Relaxed structures from a DFT study of these cases:
- atomic N on the Al-terminated Al3Ta(110) surface; 1.4 N atoms/nm²
- subsurface interstitial N under the Al-terminated Al3Ta(110) surface; 1.4 N atoms/nm²
- inward diffusion of N at the Al-terminated Al3Ta(110) surface; 1.4 N atoms/nm²
- outward diffusion of N at the Al-terminated Al3Ta(110) surface; 1.4 N atoms/nm²
- the transition state for diffusion of N into the Al-terminated Al3Ta(110) surface; 1.4 N atoms/nm²

They can include metastable forms, forms that only their symmetry keeps from distorting, and reference structures, such as a clean host or a free molecule. Many lattices were held, and may come from another functional. Learned potentials proposed many of the starting structures, and made any amorphous part.

A slab (42 Al, 1 N and 12 Ta atoms), relaxed in rev-vdW-DF2 with the first 18 atoms held:
55
Lattice="8.5481 0 0 -4.2741 8.1571 0 0 0 24.4" pbc="T T F"
Al 2.137 1.359 5.5
Al 6.411 1.359 5.5
Al -2.137 4.079 5.5
Al 2.137 4.079 5.5
Al -2.137 6.798 5.5
Al 2.137 6.798 5.5
Ta 0 0 6.859
Al 4.274 0 6.859
Al 0 2.719 6.859
Ta 4.274 2.719 6.859
Ta 0 5.438 6.859
Al 4.274 5.438 6.859
Al 2.137 1.359 8.219
Al 6.411 1.359 8.219
Al -2.137 4.079 8.219
Al 2.137 4.079 8.219
Al -2.137 6.798 8.219
Al 2.137 6.798 8.219
Al 0.013 0.003 9.584
Ta 0.024 2.746 9.622
Al 4.384 2.73 9.632
Al 0 5.44 9.592
Ta 4.272 5.435 9.63
Ta 0.01 8.12 9.559
Al -2.161 6.803 10.948
Al 2.133 6.87 10.95
Al 1.911 1.416 10.984
N 3.781 1.442 10.991
Al 6.525 1.414 10.961
Al -2.147 4.121 10.989
Al 2.114 4.194 10.979
Ta 0.019 0.099 12.347
Al 4.393 0.119 12.314
Ta -0.001 5.565 12.329
Al 0.011 2.842 12.373
Ta 4.276 2.882 12.446
Al 4.278 5.561 12.36
Al 2.11 1.491 13.748
Al 6.414 1.496 13.675
Al -2.134 4.217 13.695
Al 2.125 4.202 13.694
Al -2.119 6.937 13.661
Al 2.156 6.913 13.691
Ta 4.276 0.148 15.023
Ta -0.007 2.854 15.085
Ta 4.278 5.575 15.079
Al 0.007 0.131 15.298
Al 4.278 2.863 15.337
Al 0.008 5.582 15.263
Al 6.414 1.488 16.319
Al -2.124 4.226 16.334
Al 2.133 4.216 16.341
Al -2.126 6.944 16.309
Al 2.135 6.935 16.329
Al 2.142 1.496 16.364
